With r2SCAN meta-GGA, we obtain for an In atom (with a share of the trapped electrons; neighbours O at 2.16, 2.21, 2.32 and 2.33 Å; nearest metal Zn at 2.73 Å; 1.9 Å from the defect) at an O vacancy (charge 0; the missing O was bonded to 2 In, 1 Ga and 1 Zn; nearest metals In at 1.9 Å, Zn at 2.0 Å, Ga at 2.0 Å, In at 2.1 Å and Zn at 3.3 Å) in amorphous InGaZnO4 (remark: such values missed their lab check, which had only other elements; a learned potential made the glass; the sign means little, as η is near 1) a C_Q(¹¹⁵In) of 208 MHz and a η_Q of 0.92.